Computed values

C16H12CdN10S2 (P-1) / r2SCAN+rVV10 / average electron effective mass: 5.60 mₑ
Pa2O2Cl5 (Cmmm, no. 65) / r2SCAN+rVV10 / average electron effective mass: 18.00 mₑ
francium thallium telluride FrTlTe2 (I4/mcm, no. 140) / r2SCAN+rVV10 / average electron effective mass: 0.29 mₑ
GeSi (P-6m2, no. 187) / r2SCAN meta-GGA / average electron effective mass: 0.38 mₑ
thallium cobalt fluoride Tl2CoF4 (C2/m, no. 12) / r2SCAN+U / average electron effective mass: 0.58 mₑ
K3CmF8 (I4/mmm) / r2SCAN meta-GGA / average electron effective mass: 18.00 mₑ
Li2CrVO4 (P2/m) / r2SCAN+U / average electron effective mass: 3.40 mₑ